{"formula": "Co5Ni10O16", "sg": "R-3m", "xc": "r²SCAN+U", "overpotential for water oxidation to O₂ [V]": 0.62, "ΔG(OH* → O*) [eV]": 1.85, "OH adsorption free energy [eV]": 1.41}